Relaxed structures from a DFT study of a regular Ge-Ge bond near the interface of GeO2 on Ge(001) (model 2)

They can include metastable forms and reference structures, such as a clean host or a free molecule. Learned potentials proposed many of the starting structures, and made any amorphous part.

A reaction's end (Ge124H5O64, charge +1), relaxed in r2SCAN:
193
Lattice="11.3532 0 0 0 11.3532 0 -0.3471 0.6245 28.2975" pbc="T T T"
O 11.102 2.522 0.048
Ge 4.56 4.335 0.092
O 6.187 8.18 0.089
Ge 7.627 1.672 0.172
O 0.645 8.381 0.155
O 3.957 9.774 0.308
O 9.853 10.17 0.862
O 9.531 4.509 1.008
Ge 5.192 8.962 1.317
Ge 2.894 5.691 1.435
Ge 5.848 2.834 1.534
Ge 11.058 9.016 1.527
Ge 8.386 5.721 1.632
Ge 8.698 11.342 1.613
Ge 2.231 0.757 1.741
Ge 0.363 2.443 1.724
Ge 1.355 4.402 2.844
Ge 4.115 7.284 2.836
Ge 9.799 7.315 2.839
Ge 6.896 10.148 2.795
Ge 4.18 1.644 2.942
Ge 1.28 10.224 2.99
Ge 9.911 1.506 3.102
Ge 6.958 4.386 3.063
Ge 11.246 5.857 4.231
Ge 5.565 0.177 4.328
Ge 5.536 5.909 4.349
Ge 2.708 8.695 4.29
Ge 8.309 8.684 4.254
Ge 8.447 2.994 4.402
Ge 2.791 3.1 4.366
Ge 11.252 0.13 4.552
Ge 9.877 4.448 5.747
Ge 1.281 7.272 5.715
Ge 4.152 10.095 5.739
Ge 1.377 1.631 5.793
Ge 6.977 1.59 5.777
Ge 4.14 4.503 5.81
Ge 6.99 7.283 5.765
Ge 9.732 10.055 5.785
Ge 2.761 0.181 7.177
Ge 8.379 0.166 7.203
Ge -0.067 3.036 7.19
Ge 5.57 3.045 7.177
Ge 2.697 5.894 7.197
Ge 8.428 5.853 7.153
Ge 5.566 8.696 7.181
Ge 11.195 8.655 7.164
Ge 1.286 10.118 8.548
Ge 4.156 1.614 8.6
Ge 9.837 1.599 8.586
Ge 1.312 4.45 8.637
Ge 7 4.454 8.588
Ge 9.821 7.241 8.62
Ge 4.146 7.286 8.608
Ge 6.97 10.119 8.625
Ge 2.74 3.022 10.041
Ge 8.419 3.034 9.99
Ge 5.57 5.851 10.027
Ge 2.707 8.72 9.971
Ge 8.388 8.668 10.012
Ge -0.096 11.533 10.015
Ge 5.567 11.568 10.019
Ge -0.115 5.843 10.055
Ge 6.982 1.659 11.418
Ge 1.333 7.292 11.409
Ge 4.122 10.139 11.381
Ge 9.829 10.077 11.406
Ge 1.318 1.603 11.467
Ge 4.162 4.433 11.479
Ge 9.807 4.419 11.463
Ge 6.966 7.279 11.468
Ge 8.366 11.514 12.737
Ge -0.095 8.659 12.837
Ge 5.487 8.719 12.816
Ge -0.111 3.022 12.888
Ge 5.595 3.044 12.932
Ge 8.392 5.848 12.884
Ge 2.75 5.905 12.851
Ge 2.779 11.535 12.86
Ge 9.764 1.511 14.174
Ge 1.374 10.052 14.219
Ge 6.923 10.162 14.164
Ge 4.21 1.553 14.335
Ge 1.322 4.516 14.259
Ge 9.894 7.209 14.287
Ge 4.116 7.333 14.337
Ge 6.978 4.498 14.401
Ge 8.246 8.589 15.43
Ge -0.066 11.487 15.503
Ge 8.408 2.948 15.605
Ge 2.781 3.091 15.561
Ge -0.097 5.831 15.825
Ge 5.84 6.303 15.775
Ge 2.667 8.674 15.809
Ge 5.604 11.43 15.812
O 7.081 7.494 16.186
H 3.606 3.933 16.545
Ge 1.188 1.758 16.763
O 8.764 9.446 16.895
Ge 10.1 3.986 16.982
Ge 7.075 1.596 17.094
Ge 10.38 10.055 17.249
Ge 1.07 7.436 17.308
Ge 4.025 10.107 17.253
O -0.002 2.846 17.536
O 5.239 6.206 17.464
O -0.033 8.707 17.893
O 6.012 2.656 18.105
Ge 2.582 0.54 18.337
O 9.222 4.197 18.511
O 4.64 8.971 18.523
O 10.009 11.116 18.621
Ge 8.509 0.61 18.843
O 1.72 6.647 18.77
Ge 5.322 7.372 18.778
O 3.361 1.999 19.056
O 7.208 10.57 19.149
H 6.4 11.112 19.409
Ge 4.999 2.352 19.491
O 1.587 11.02 19.499
O 6.863 7.788 19.571
O 4.465 6.423 19.989
Ge 9.937 4.183 20.102
O 5.535 0.806 20.22
H 8.586 1.306 20.199
O 10.838 5.682 20.268
Ge 1.231 5.888 20.279
O 10.964 2.796 20.417
Ge 7.294 9.234 20.414
O 1.964 4.288 20.524
O 5.188 3.597 20.671
O 8.913 9.193 20.958
Ge 5.095 5.274 21.148
O 8.58 3.902 21.154
Ge 1.143 11.284 21.164
Ge 1.049 3.043 21.391
O 10.788 11.129 21.433
O 1.813 1.495 21.602
O 6.641 5.825 21.729
O 1.637 6.858 21.674
O 6.308 9.967 21.665
Ge 5.68 11.59 21.897
O 1.854 9.949 22.007
Ge 9.792 9.99 22.286
Ge 7.941 4.895 22.428
O 4.023 8.282 22.383
O 3.977 5.363 22.48
O 6.497 1.525 22.693
Ge 3.054 6.825 22.699
O 4.208 11.291 22.747
O 9.258 5.918 22.916
Ge 3.321 9.8 22.905
O 0.56 3.629 22.958
O 10.41 8.6 23.123
O 8.754 10.967 23.298
O 7.385 3.961 23.779
Ge 9.368 7.385 23.847
O 7.72 7.996 23.98
Ge 6.709 2.418 24.192
O 0.556 11.031 24.202
O 2.69 6.881 24.409
H 1.226 10.347 24.378
Ge 0.917 3.291 24.635
O 2.903 9.677 24.61
O 2.56 2.704 24.75
Ge 8.454 11.252 25.005
O 5.32 2.809 25.146
O 7.863 1.541 25.154
O 10.246 7.109 25.308
O 5.115 8.166 25.326
O -0.141 2.122 25.392
O 0.686 4.831 25.384
Ge 3.364 8.161 25.41
Ge 6.824 8.515 25.405
O 7.126 10.241 25.555
Ge 0.103 11.769 25.718
Ge 3.795 2.745 25.978
O 9.837 11.148 26.071
Ge 10.762 5.698 26.183
O 9.354 4.705 26.507
O 7.529 7.569 26.689
O 2.554 8.093 26.93
O 3.834 1.296 26.966
O 3.48 4.14 26.99
O 1.268 11.346 26.951
H 6.606 1.8 27.204
O 5.324 6.108 27.624
O 0.144 6.345 27.617
Ge 9.151 3.871 28.046
Ge 2.661 11.782 27.971
Ge 6.596 7.226 28.14
Ge 1.297 7.589 28.09

A reaction's end (Ge124H5O64, charge +1), relaxed in r2SCAN:
193
Lattice="11.3532 0 0 0 11.3532 0 -0.3471 0.6245 28.2975" pbc="T T T"
O 11.111 2.533 0.057
Ge 4.566 4.332 0.088
O 6.19 8.189 0.093
Ge 7.635 1.683 0.171
O 0.645 8.392 0.16
O 3.955 9.78 0.325
O 9.858 10.183 0.859
O 9.541 4.528 1.005
Ge 5.197 8.969 1.326
Ge 2.9 5.702 1.424
Ge 5.853 2.838 1.537
Ge 11.058 9.026 1.53
Ge 8.391 5.727 1.643
Ge 8.702 11.352 1.615
Ge 2.229 0.759 1.739
Ge 0.368 2.454 1.734
Ge 1.361 4.418 2.844
Ge 4.12 7.288 2.839
Ge 9.802 7.325 2.846
Ge 6.902 10.158 2.803
Ge 4.181 1.647 2.94
Ge 1.281 10.23 2.995
Ge 9.914 1.514 3.107
Ge 6.962 4.389 3.069
Ge 11.251 5.869 4.238
Ge 5.568 0.187 4.334
Ge 2.713 8.702 4.293
Ge 8.316 8.694 4.263
Ge 8.451 3 4.411
Ge 2.797 3.11 4.366
Ge 5.542 5.916 4.353
Ge 11.256 0.14 4.558
Ge 1.287 7.284 5.724
Ge 4.155 10.103 5.744
Ge 1.382 1.642 5.796
Ge 6.98 1.599 5.787
Ge 4.147 4.51 5.815
Ge 9.881 4.458 5.753
Ge 6.994 7.291 5.771
Ge 9.741 10.063 5.794
Ge 2.765 0.193 7.183
Ge 8.383 0.171 7.207
Ge -0.062 3.047 7.195
Ge 5.576 3.056 7.189
Ge 2.703 5.903 7.202
Ge 8.432 5.863 7.162
Ge 5.57 8.705 7.187
Ge 11.208 8.671 7.18
Ge 4.157 1.625 8.609
Ge 9.841 1.604 8.586
Ge 1.317 4.462 8.642
Ge 7.005 4.465 8.604
Ge 4.151 7.295 8.616
Ge 9.825 7.256 8.624
Ge 1.301 10.135 8.572
Ge 6.973 10.128 8.632
Ge 5.571 0.226 10.024
Ge 8.425 3.03 9.993
Ge 5.571 5.867 10.043
Ge 2.729 8.733 9.993
Ge 8.393 8.679 10.02
Ge -0.091 11.556 10.032
Ge 2.742 3.035 10.051
Ge -0.112 5.858 10.055
Ge 6.98 1.664 11.429
Ge 1.337 7.304 11.413
Ge 4.154 10.148 11.412
Ge 9.831 10.095 11.413
Ge 1.321 1.629 11.492
Ge 4.162 4.443 11.494
Ge 9.818 4.418 11.451
Ge 6.974 7.294 11.481
Ge -0.096 8.672 12.835
Ge 8.368 11.527 12.753
Ge -0.099 3.071 12.919
Ge 5.595 3.051 12.947
Ge 8.385 5.819 12.86
Ge 2.749 5.921 12.86
Ge 5.541 8.752 12.868
Ge 2.785 11.548 12.867
Ge 9.745 1.562 14.169
Ge 9.874 7.193 14.231
Ge 1.371 10.073 14.22
Ge 4.205 1.559 14.35
Ge 1.32 4.581 14.321
Ge 4.126 7.347 14.326
Ge 6.976 10.198 14.257
Ge 6.982 4.499 14.417
Ge 8.288 8.536 15.461
Ge -0.1 11.515 15.469
Ge 2.783 3.107 15.579
Ge 8.385 2.944 15.651
Ge 5.821 6.299 15.772
Ge 2.687 8.698 15.795
Ge -0.137 5.927 15.877
Ge 5.631 11.494 15.854
O 7.037 7.516 16.181
H 3.606 3.91 16.595
Ge 1.147 1.787 16.749
Ge 10.089 4.026 16.988
O 9.08 9.006 16.978
Ge 7.035 1.652 17.201
Ge 10.397 10.119 17.25
Ge 4.087 10.079 17.25
O 5.189 6.18 17.442
Ge 1.091 7.557 17.361
O 0.04 2.939 17.54
O 5.866 2.744 18.05
O 0.323 9.09 18.019
Ge 2.621 0.552 18.262
O 9.2 4.228 18.508
O 4.526 8.897 18.535
O 9.952 11.277 18.492
O 1.687 6.72 18.816
Ge 5.267 7.317 18.784
Ge 8.31 0.462 18.915
O 7.314 10.343 18.876
O 3.311 1.934 19.135
H 1.088 10.203 19.115
Ge 4.974 2.357 19.501
O 1.518 10.999 19.541
O 6.788 7.698 19.581
O 4.393 6.358 19.979
O 5.624 0.866 20.147
Ge 9.895 4.192 20.104
Ge 7.274 9.245 20.222
H 8.46 1.087 20.297
O 10.814 5.681 20.281
Ge 1.203 5.897 20.296
O 10.915 2.798 20.431
O 1.931 4.287 20.508
O 5.106 3.583 20.707
O 8.863 9.077 20.913
O 8.523 3.912 21.13
Ge 5.042 5.258 21.173
Ge 1.079 11.259 21.334
Ge 1.012 3.049 21.374
O 10.738 11.02 21.396
O 1.771 1.478 21.544
O 6.36 9.967 21.555
O 1.601 6.856 21.7
O 6.579 5.803 21.78
Ge 5.74 11.583 21.771
O 1.902 9.899 21.976
Ge 9.676 9.895 22.228
Ge 7.901 4.877 22.436
O 4.044 8.242 22.354
O 3.919 5.347 22.506
O 4.231 11.287 22.592
O 6.519 1.478 22.681
Ge 3.027 6.824 22.714
O 9.236 5.881 22.921
Ge 3.408 9.789 22.854
O 0.566 3.602 22.959
O 10.377 8.578 23.114
O 8.721 10.937 23.253
O 7.393 3.92 23.788
Ge 9.356 7.349 23.846
O 7.712 7.96 23.991
O 0.701 11.137 24.131
Ge 6.719 2.367 24.171
H 1.385 10.469 24.331
O 2.661 6.935 24.418
Ge 0.931 3.291 24.641
O 2.995 9.724 24.567
O 2.568 2.69 24.754
Ge 8.468 11.218 24.968
O 7.887 1.506 25.14
O 5.331 2.752 25.135
O 10.254 7.098 25.3
O 5.125 8.147 25.344
O -0.136 2.132 25.403
O 0.705 4.838 25.372
Ge 3.376 8.203 25.404
Ge 6.836 8.495 25.417
O 7.156 10.217 25.565
Ge 0.142 11.775 25.669
Ge 3.813 2.731 25.974
O 9.901 11.081 25.966
Ge 10.782 5.699 26.182
O 9.377 4.704 26.508
O 7.539 7.559 26.708
O 2.539 8.174 26.911
O 1.29 11.33 26.911
O 3.841 1.296 26.981
O 3.51 4.14 26.971
H 6.623 1.819 27.196
O 5.326 6.117 27.636
O 0.176 6.355 27.605
Ge 2.656 11.777 27.967
Ge 9.162 3.882 28.051
Ge 1.312 7.616 28.079
Ge 6.598 7.232 28.157

A reaction's end (Ge124H5O64, charge +1), relaxed in r2SCAN:
193
Lattice="11.3532 0 0 0 11.3532 0 -0.3471 0.6245 28.2975" pbc="T T T"
O 11.111 2.526 0.053
Ge 4.568 4.323 0.077
O 6.187 8.178 0.084
Ge 7.636 1.676 0.163
O 0.647 8.378 0.157
O 3.967 9.786 0.318
O 9.858 10.173 0.86
O 9.538 4.515 1.005
Ge 5.199 8.962 1.316
Ge 2.903 5.686 1.428
Ge 5.855 2.832 1.529
Ge 11.062 9.019 1.526
Ge 8.392 5.723 1.632
Ge 8.702 11.345 1.607
Ge 2.238 0.76 1.735
Ge 0.369 2.446 1.728
Ge 1.361 4.407 2.843
Ge 4.12 7.282 2.832
Ge 9.803 7.319 2.839
Ge 6.902 10.151 2.793
Ge 4.184 1.647 2.939
Ge 1.286 10.228 2.986
Ge 9.913 1.508 3.1
Ge 6.961 4.387 3.059
Ge 11.251 5.862 4.229
Ge 5.569 0.181 4.325
Ge 5.541 5.912 4.346
Ge 2.712 8.697 4.285
Ge 8.313 8.688 4.253
Ge 8.449 2.997 4.4
Ge 2.796 3.103 4.364
Ge 11.256 0.134 4.549
Ge 9.879 4.453 5.744
Ge 1.284 7.278 5.714
Ge 4.154 10.098 5.736
Ge 1.38 1.636 5.791
Ge 6.979 1.595 5.776
Ge 4.144 4.508 5.808
Ge 6.993 7.287 5.763
Ge 9.736 10.06 5.782
Ge 2.763 0.187 7.175
Ge 8.382 0.17 7.198
Ge -0.065 3.043 7.187
Ge 5.572 3.051 7.177
Ge 2.7 5.899 7.194
Ge 8.431 5.859 7.152
Ge 5.568 8.701 7.178
Ge 11.198 8.662 7.164
Ge 1.289 10.126 8.548
Ge 4.155 1.621 8.6
Ge 9.837 1.605 8.58
Ge 1.313 4.459 8.634
Ge 7.001 4.461 8.588
Ge 9.822 7.25 8.618
Ge 4.147 7.292 8.606
Ge 6.972 10.125 8.622
Ge 5.569 0.223 10.015
Ge 2.738 3.032 10.041
Ge 8.42 3.037 9.985
Ge 5.571 5.861 10.027
Ge 2.71 8.727 9.97
Ge 8.389 8.675 10.012
Ge -0.095 11.545 10.013
Ge -0.115 5.852 10.052
Ge 6.981 1.665 11.418
Ge 1.333 7.302 11.409
Ge 4.126 10.147 11.378
Ge 9.829 10.091 11.401
Ge 1.313 1.618 11.471
Ge 4.159 4.444 11.481
Ge 9.81 4.421 11.453
Ge 6.966 7.287 11.472
Ge 8.371 11.526 12.737
Ge -0.098 8.673 12.832
Ge 5.493 8.737 12.823
Ge -0.117 3.039 12.899
Ge 5.596 3.055 12.932
Ge 8.391 5.84 12.872
Ge 2.746 5.915 12.854
Ge 2.779 11.545 12.85
Ge 9.753 1.529 14.182
Ge 1.37 10.079 14.213
Ge 6.934 10.177 14.174
Ge 4.194 1.565 14.332
Ge 1.32 4.534 14.275
Ge 9.888 7.21 14.26
Ge 4.115 7.347 14.333
Ge 6.99 4.489 14.405
Ge 8.251 8.576 15.417
Ge -0.077 11.505 15.5
Ge 8.382 2.926 15.64
Ge 2.778 3.1 15.577
Ge -0.111 5.864 15.826
Ge 5.841 6.3 15.754
Ge 2.661 8.688 15.806
Ge 5.669 11.511 15.813
O 7.056 7.508 16.179
H 3.617 3.938 16.549
Ge 1.149 1.793 16.77
O 8.832 9.36 16.88
Ge 10.077 4.019 16.967
Ge 3.977 10.264 17.14
Ge 7.066 1.636 17.219
Ge 1.049 7.477 17.326
Ge 10.377 10.1 17.257
O 5.221 6.18 17.447
O 0.02 2.938 17.536
O 0.037 8.808 17.928
O 5.95 2.738 18.115
Ge 2.551 0.604 18.365
O 9.195 4.265 18.483
O 9.994 11.249 18.532
O 4.384 8.793 18.615
O 1.728 6.728 18.807
Ge 5.344 7.208 18.841
Ge 8.361 0.458 18.924
O 3.335 2.059 19.044
O 7.3 10.385 18.97
H 3.596 8.76 19.187
Ge 4.983 2.36 19.525
O 6.818 7.749 19.574
O 1.764 10.927 19.559
O 4.427 6.312 20.021
Ge 9.893 4.225 20.08
O 5.508 0.825 20.183
O 10.813 5.717 20.238
H 8.483 1.154 20.277
Ge 1.203 5.906 20.286
Ge 7.303 9.28 20.304
O 10.901 2.829 20.416
O 1.917 4.3 20.534
O 5.143 3.561 20.764
O 8.878 9.083 20.987
O 8.506 3.967 21.094
Ge 1.153 11.246 21.178
Ge 5.044 5.221 21.257
Ge 0.991 3.046 21.385
O 10.796 11.034 21.355
O 1.759 1.496 21.554
O 6.321 9.955 21.604
O 1.608 6.882 21.677
O 6.571 5.816 21.834
Ge 5.709 11.581 21.812
O 1.865 9.947 22.073
Ge 9.776 9.934 22.245
Ge 7.924 4.893 22.444
O 4.006 8.276 22.368
O 3.893 5.359 22.55
O 6.548 1.48 22.664
Ge 3.004 6.85 22.73
O 4.245 11.299 22.706
O 9.264 5.896 22.913
Ge 3.368 9.82 22.923
O 0.522 3.6 22.967
O 10.43 8.585 23.127
O 8.794 10.954 23.275
O 7.43 3.91 23.782
Ge 9.383 7.369 23.838
O 7.731 7.96 23.979
Ge 6.724 2.368 24.16
O 0.591 11.084 24.189
O 2.634 6.947 24.432
H 1.253 10.392 24.35
Ge 0.913 3.278 24.64
O 2.981 9.722 24.638
O 2.556 2.688 24.74
Ge 8.471 11.22 24.979
O 7.866 1.502 25.15
O 5.319 2.776 25.093
O 10.258 7.099 25.304
O 5.131 8.115 25.324
O -0.141 2.126 25.429
O 0.702 4.827 25.377
Ge 3.383 8.189 25.43
Ge 6.839 8.489 25.397
O 7.142 10.213 25.534
Ge 0.108 11.768 25.721
Ge 3.809 2.729 25.95
O 9.852 11.118 26.053
Ge 10.781 5.695 26.178
O 9.371 4.704 26.506
O 7.543 7.561 26.696
O 3.842 1.29 26.955
O 3.512 4.131 26.961
O 2.581 8.122 26.956
O 1.272 11.335 26.955
H 6.617 1.811 27.191
O 5.335 6.103 27.625
O 0.17 6.343 27.609
Ge 9.162 3.875 28.045
Ge 2.668 11.785 27.963
Ge 6.602 7.226 28.141
Ge 1.31 7.595 28.091

A reaction's end (Ge124H5O64, charge +1), relaxed in r2SCAN:
193
Lattice="11.3532 0 0 0 11.3532 0 -0.3471 0.6245 28.2975" pbc="T T T"
O 11.108 2.514 0.053
Ge 4.57 4.309 0.083
O 6.195 8.159 0.091
Ge 7.63 1.663 0.169
O 0.691 8.413 0.18
O 3.972 9.772 0.309
O 9.867 10.17 0.864
O 9.535 4.48 1.038
Ge 5.203 8.952 1.314
Ge 2.908 5.683 1.417
Ge 5.857 2.823 1.536
Ge 11.072 9.021 1.536
Ge 8.398 5.71 1.639
Ge 8.707 11.338 1.61
Ge 2.246 0.75 1.735
Ge 0.375 2.436 1.725
Ge 1.37 4.4 2.834
Ge 4.125 7.272 2.829
Ge 9.814 7.309 2.834
Ge 6.909 10.139 2.79
Ge 4.191 1.634 2.941
Ge 1.294 10.225 2.995
Ge 9.921 1.5 3.101
Ge 6.965 4.378 3.064
Ge 11.262 5.852 4.223
Ge 8.324 8.677 4.248
Ge 5.579 0.168 4.324
Ge 5.546 5.903 4.346
Ge 2.721 8.687 4.283
Ge 8.458 2.987 4.399
Ge 2.805 3.096 4.358
Ge 11.265 0.129 4.553
Ge 9.892 4.443 5.738
Ge 1.295 7.265 5.71
Ge 4.168 10.084 5.73
Ge 1.393 1.63 5.788
Ge 6.991 1.581 5.774
Ge 4.154 4.495 5.806
Ge 7.004 7.277 5.758
Ge 9.748 10.046 5.78
Ge 8.443 5.848 7.142
Ge 2.779 0.174 7.165
Ge -0.052 3.034 7.181
Ge 5.584 3.036 7.174
Ge 2.712 5.886 7.189
Ge 11.212 8.649 7.161
Ge 5.581 8.689 7.174
Ge 8.395 11.509 7.195
Ge 1.309 10.114 8.539
Ge 4.172 1.6 8.596
Ge 9.854 1.591 8.571
Ge 1.328 4.445 8.628
Ge 7.017 4.45 8.577
Ge 9.835 7.234 8.612
Ge 4.161 7.278 8.6
Ge 6.986 10.11 8.618
Ge 2.751 3.01 10.03
Ge 8.438 3.026 9.97
Ge -0.099 5.838 10.043
Ge 5.585 5.845 10.017
Ge 2.728 8.715 9.964
Ge 8.403 8.659 10.005
Ge -0.072 11.534 10
Ge 5.588 11.557 10.015
Ge 7.002 1.659 11.405
Ge 9.831 4.402 11.442
Ge 1.345 7.292 11.397
Ge 4.15 10.123 11.381
Ge 9.853 10.078 11.381
Ge 1.332 1.6 11.469
Ge 4.176 4.419 11.462
Ge 6.98 7.269 11.462
Ge 8.408 11.525 12.71
Ge 8.409 5.818 12.85
Ge 2.758 5.89 12.823
Ge -0.084 8.665 12.822
Ge 5.513 8.709 12.832
Ge 2.802 11.528 12.847
Ge -0.098 3.022 12.897
Ge 5.61 3.037 12.921
Ge 6.985 10.172 14.138
Ge 9.777 1.511 14.188
Ge 9.896 7.193 14.237
Ge 1.394 10.057 14.206
Ge 4.231 1.536 14.329
Ge 1.334 4.531 14.263
Ge 4.131 7.282 14.32
Ge 7.014 4.472 14.384
Ge 8.274 8.568 15.399
Ge 2.824 3.107 15.55
Ge -0.062 11.464 15.511
Ge 8.384 2.905 15.635
Ge -0.11 5.865 15.811
Ge 5.869 6.252 15.755
Ge 2.638 8.607 15.77
Ge 5.736 11.502 15.784
O 7.005 7.56 16.12
H 3.631 3.928 16.563
Ge 1.14 1.836 16.694
O 8.868 9.302 16.884
Ge 10.062 4.033 16.953
Ge 4.306 9.86 17.02
Ge 7.074 1.628 17.237
Ge 1.045 7.457 17.337
Ge 10.387 10.08 17.284
O 0.016 2.95 17.499
O 5.354 6.07 17.459
H 3.468 11.11 17.877
O 0.078 8.814 17.956
O 5.878 2.707 18.055
O 4.687 8.809 18.386
Ge 2.367 0.881 18.536
O 9.188 4.256 18.474
O 9.987 11.253 18.529
O 1.69 6.622 18.765
Ge 5.408 7.246 18.769
Ge 8.354 0.443 18.953
O 7.313 10.363 18.962
O 3.313 2.194 19.214
Ge 5.017 2.424 19.553
O 6.882 7.684 19.617
O 1.567 11.142 19.614
O 4.465 6.371 19.964
Ge 9.847 4.263 20.09
O 5.54 0.873 20.167
O 10.763 5.754 20.246
H 8.487 1.134 20.305
Ge 1.157 5.924 20.293
Ge 7.299 9.246 20.294
O 10.847 2.87 20.481
O 1.853 4.321 20.584
O 5.271 3.65 20.741
O 8.877 9.102 20.995
O 8.429 4.041 21.061
Ge 5.063 5.312 21.221
Ge 1.074 11.321 21.297
O 10.723 11.097 21.448
Ge 0.921 3.11 21.475
O 6.317 9.959 21.58
O 1.682 1.561 21.707
O 1.564 6.931 21.659
Ge 5.71 11.581 21.787
O 6.539 5.887 21.942
O 1.833 9.975 22.064
Ge 9.722 9.939 22.287
O 3.992 8.295 22.358
Ge 7.893 4.921 22.464
O 3.852 5.387 22.469
O 4.217 11.317 22.641
O 6.537 1.471 22.665
Ge 2.976 6.876 22.69
O 9.254 5.895 22.941
Ge 3.351 9.837 22.889
O 0.469 3.703 23.047
O 10.409 8.598 23.154
O 8.722 10.933 23.32
O 7.455 3.887 23.784
Ge 9.375 7.37 23.86
O 7.727 7.975 23.998
Ge 6.71 2.365 24.157
O 0.588 11.084 24.21
O 2.615 6.957 24.399
H 1.273 10.414 24.381
O 2.987 9.74 24.614
Ge 0.888 3.303 24.7
O 2.522 2.686 24.764
Ge 8.434 11.216 25.023
O 5.291 2.787 25.064
O 7.822 1.495 25.18
O 10.267 7.099 25.314
O 5.115 8.101 25.337
O -0.178 2.129 25.439
Ge 3.365 8.195 25.399
Ge 6.821 8.482 25.415
O 0.72 4.819 25.512
O 7.119 10.202 25.599
Ge 0.089 11.775 25.734
Ge 3.799 2.723 25.95
O 9.836 11.119 26.071
Ge 10.763 5.711 26.227
O 9.349 4.72 26.534
O 7.537 7.537 26.696
O 2.549 8.124 26.919
O 3.845 1.28 26.95
O 3.51 4.119 26.972
O 1.263 11.35 26.962
H 6.606 1.797 27.201
O 5.343 6.082 27.634
O 0.107 6.396 27.664
Ge 2.672 11.775 27.962
Ge 9.155 3.86 28.057
Ge 6.608 7.205 28.147
Ge 1.312 7.608 28.09
